DFT results

Calculations on amorphous silicon aluminum zirconium oxide (Al/(Si+Al+Zr) = 0.41, Zr/(Si+Al+Zr) = 0.14) with r²SCAN with HSE06's shift (remark: a learned potential made the glass) yield a theoretical Tauc band gap of 5.73 eV and a RI at 633 nm of 1.650.
Calculations on amorphous Al36Y34Zr30 oxide with r²SCAN with HSE06's shift (remark: a learned potential made the glass) yield a theoretical Tauc band gap of 5.46 eV and a RI at 633 nm of 1.950.